With r²SCAN+D3(BJ)-ATM, we obtain for Na2O (Fd-3m) (+2% biaxial strain in the (111) plane, other dimensions held) an energy relative to the unstrained cell of 3.479 meV/atom and a mean in-plane stress, positive in tension of 0.664 GPa.

Calculations on AuBe5-type UNi₅ (ε_biax = +3% in the (111) plane) with r²SCAN+SOC yield an energy relative to the unstrained cell of 21.94 meV/atom and a mean in-plane stress, positive in tension of 9.010 GPa.

With r2SCAN meta-GGA, we obtain for rhombohedral NaLiGeTeO₆ (R3, rhombohedral) (ε_biax = -1% in the (0001) plane) an energy relative to the unstrained cell of 2.808 meV/atom and a mean in-plane stress, positive in tension of -3.643 GPa.

With MACE-MPA-0 (machine-learned potential), we obtain for tetragonal Zr₅Ni₄Al (P4/m, tetragonal) (uniaxial strain ∥ [110]: +0.8%) an energy relative to the unstrained cell of 0.275 meV/atom and a uniaxial stress, positive in tension of 0.638 GPa.

Calculations on triclinic KSeO₄ (P1̄, triclinic) (uniaxial strain ∥ [100]: +1.5%) with r2SCAN meta-GGA yield an energy relative to the unstrained cell of 0.066 meV/atom and a uniaxial stress, positive in tension of 0.223 GPa.

Calculations on Co3Ag4Cu (P2/m) (+1% biaxial strain in the (001) plane) with EAM (force field) yield an energy relative to the unstrained cell of 2.121 meV/atom and a mean in-plane stress, positive in tension of 2.299 GPa.

Calculations on monoclinic HfAl₂F₈ (C2/m, monoclinic) (ε_biax = -2% in the (010) plane) with SevenNet-0 (machine-learned potential) yield an energy relative to the unstrained cell of 4.823 meV/atom and a mean in-plane stress, positive in tension of -2.872 GPa.

With r²SCAN+rVV10, we obtain for SnPbSeTe (P4/nmm) (+1.5% biaxial strain in the (001) plane) (remark: doubtful) an energy relative to the unstrained cell of 5.474 meV/atom.

Calculations on tetragonal FeCo₂Ga₄ (I4/mmm, tetragonal) (ε_biax = +2.4% in the (001) plane) with PET-OMat-S (machine-learned potential) yield an energy relative to the unstrained cell of 9.621 meV/atom and a mean in-plane stress, positive in tension of 4.829 GPa.

Calculations on trigonal NaFeAlH₆ (P312, trigonal) (ε_biax = -0.75% in the (0001) plane) with r2SCAN meta-GGA yield an energy relative to the unstrained cell of 0.653 meV/atom and a mean in-plane stress, positive in tension of -1.415 GPa.

Calculations on tetragonal SrMnSb₂ (P4/nmm, tetragonal) (ε_biax = -0.75% in the (001) plane) with PET-OMat-S (machine-learned potential) yield an energy relative to the unstrained cell of 0.949 meV/atom and a mean in-plane stress, positive in tension of -0.741 GPa.

Calculations on Y2AuPd3 (P4mm) (+1.5% uniaxial strain along [100]) with r2SCAN meta-GGA yield an energy relative to the unstrained cell of 0.889 meV/atom and a uniaxial stress, positive in tension of 0.932 GPa.